Na2ZnSiSe4 (space group #82), 6 GPa by AM05 -> electron effective mass m* 0.21 m₀
K2PdSe2 (space group Cmc21) by DFT (PBEsol) -> electron effective mass m* 0.60 m₀
C16H4F6P2Se2 (space group P-1) by rVV10 (remark: doubtful: the cell isn't fully relaxed) -> electron effective mass m* 3.71 m₀
PbGe2Cl6 (space group #12) by LMBJ -> electron effective mass m* 0.68 m₀
fcc Kr (space group Fm-3m) by rVV10 -> electron effective mass m* 0.43 m₀ [lab value: electron mass 0.5 m_e (solid, from Wannier series of methyl iodide impurity, impurity absorption spectra)]
RbPbRhF6 (space group #216) by hybrid DFT (HSE06) -> electron effective mass m* 0.68 m₀
C18H10O4 (space group P-1) by HISS -> electron effective mass m* 1.25 m₀
Sb2STe2 (space group #10) by BEEF-vdW -> electron effective mass m* 0.19 m₀
ordered Ba0.25Sr0.75Se0.25Te0.75 (space group #38), -2% isotropic strain within the (010) plane by hybrid DFT (HSE06) (remark: doubtful) -> electron effective mass m* 0.35 m₀
Pb5GeO8 (space group #2), +2% equibiaxial strain in (001), other strain components zero by r2SCAN+rVV10 (remark: doubtful) -> electron effective mass m* 1.48 m₀
ordered In0.5Al0.5BP2 (space group #121) by WC (remark: doubtful) -> electron effective mass m* 0.47 m₀
BeCdHgSe3 (space group #156), -0.5% isotropic strain within the (0001) plane by DFT (r2SCAN) -> electron effective mass m* 0.09 m₀
RbPbP (space group #186), keeping the RbPbAs lattice by DFT (r2SCAN) -> electron effective mass m* 0.62 m₀
C22H24S2 (space group #2), 2 GPa by mBEEF (remark: doubtful: the result may owe much to the strain of another method's geometry) -> electron effective mass m* 5.56 m₀
Cs2Cu2HfTe4 (space group #21) by TASK (remark: doubtful) -> electron effective mass m* 0.66 m₀
C20H8Se2 (space group #14) by rVV10 -> electron effective mass m* 4.78 m₀